Computed values

Fr6PoO6 (R-3) was studied in r2SCAN+rVV10 shifted to the HSE06 gap, where its computed energy difference ΔE (absorption onset minus band gap) equals 0.47 eV, its direct absorption onset at α = 10 μm⁻¹ equals 3.26 eV, its direct absorption coefficient at 589 nm equals 0.00 per μm and its η_max of an ideal 0.5 μm thick solar cell (direct transitions only) equals 5.7 %.